DFT results

Task: estimate the r2SCAN result for a (001) film of Ge6 Nb1 Ti2 (thickness ≈ 14 Å, indexed as {0001} in the underlying hexagonal cell, Zr substituted for the outermost Ti).
Answer: density of electronic states g(E) within roughly 0.2 eV on either side of the Fermi level 0.475 states/eV per atom

Task: estimate the LDA result for a sheet of Nb1 S5 V1 (P2_1/m) (thickness of 2 layers).
Answer: density of electronic states g(E) within roughly 0.2 eV on either side of the Fermi level 0.377 states/eV per atom

Task: estimate the r²SCAN+rVV10 result for a Mg1 Ni5(100) slab (Cmmm) (10.7 Å thick).
Answer: density of electronic states g(E) within roughly 0.2 eV on either side of the Fermi level 0.981 states/eV per atom, spin polarization near the Fermi level -69.69 % and highest spin moment of any atom 0.850 μ_B

Task: estimate the PBEsol result for a Hf1 Pd2 Si2(100) slab (I4/mmm) (5.8 Å thick).
Answer: density of electronic states g(E) within roughly 0.2 eV on either side of the Fermi level 0.662 states/eV per atom

Q: What does r2SCAN give for a Bi4 Sc5 Sn1(001) slab (I4/m) (8.9 Å thick)?
A: The density of electronic states g(E) within roughly 0.2 eV on either side of the Fermi level is 0.403 states/eV per atom.

Task: estimate the HSE06 result for a Bi3 Sb1 Te2(010) slab (C2/c) (20.9 Å thick).
Answer: density of electronic states g(E) within roughly 0.2 eV on either side of the Fermi level 0.444 states/eV per atom

Q: What does r2SCAN give for an As1 Rh1 Te1(010) slab (P2_1/c) (9.3 Å thick)?
A: The density of electronic states g(E) within roughly 0.2 eV on either side of the Fermi level is 0.329 states/eV per atom.

Task: estimate the PBEsol result for a Mo1 Ru3 Si2(110) slab (P4/mmm) (8.1 Å thick).
Answer: density of electronic states g(E) within roughly 0.2 eV on either side of the Fermi level 0.557 states/eV per atom